Zn2TiSnO6 (R3) by HSE06 -> mixing enthalpy with respect to R3c ZnTiO₃ and R3c ZnSnO₃ 13.06 meV/atom